DFT results

## Ca3Cr2Si3O12 (Ia-3d, no. 230)
r2SCAN+U results
site-resolved spin magnetic moment of Cr: 2.46 μB

## Cr2N (P-31m, no. 162)
r2SCAN results
site-resolved spin magnetic moment of Cr: 2.00 μB

## Cr5B3 (I4/mcm)
PBE results
site-resolved spin magnetic moment of Cr: 0.00 μB

## zircon-type YCrO4
r2SCAN0 results
site-resolved spin magnetic moment of Cr: 0.79 μB